CaMgSi2P4 (I-4) | r²SCAN | refractive indices for light polarised (across c) 2.944 | refractive indices for light polarised (along c) 2.863
BeMgSe<sub>2</sub> (I-42d, #122) | r²SCAN | refractive indices for light polarised (across c) 2.225 | refractive indices for light polarised (along c) 2.218
GeO2 (Cc) | r²SCAN | refractive indices for light polarised (at θ = 6° from z and φ = 0° from x) 1.613 | refractive indices for light polarised (along b) 1.614 | refractive indices for light polarised (at θ = 84° from z and φ = 180° from x) 1.621; vs measured: GeO2 (α-quartz type, P3121): refractive index = 1.695 (in the basal plane)
Sn<sub>2</sub>Mg<sub>3</sub>O<sub>7</sub> (Cmc2<sub>1</sub>, #36) | r²SCAN | refractive indices for light polarised (along a) 1.888 | refractive indices for light polarised (along b) 1.906 | refractive indices for light polarised (along c) 1.902